Calculated properties

At the MS0 level, HfAs (Cmcm) shows a density of states within about 0.4 eV of the Fermi level of 0.425 states/eV per atom.
At the PBEsol level, a neutral Co-on-Al antisite (next to 3 Al, 12 Co and 1 Ti) in TiNbCo8Al2 (P3m1) (36-atom cell) shows a density of states within about 0.4 eV of the Fermi level of 1.293 states/eV per atom, a spin polarisation near the Fermi level of -19.95 %, a net spin moment of the cell of 15.01 μB and a largest spin moment on one atom of 1.392 μB.
According to TASK, rhombohedral Al1 Cr3 Y2 (R-3m) has a density of states within about 0.4 eV of the Fermi level of 1.177 states/eV per atom.
At the r2SCAN level, a neutral Vac_Pt center (site 3 of 5) in tetragonal In3 Pt12 Rh1 (P4/mmm) (supercell size: 32 atoms) shows a density of states within about 0.4 eV of the Fermi level of 0.887 states/eV per atom.